Simulation summary

Crystal; Space group; Method; Remark; Excess enthalpy over a mechanical mixture of Fm-3m PbS and Fm-3m MgS [meV per atom]
MgPb₃S₄; Pm-3m, No. 221; PBEsol; doubtful: the cell and its end members may not have kept one structure; 107.1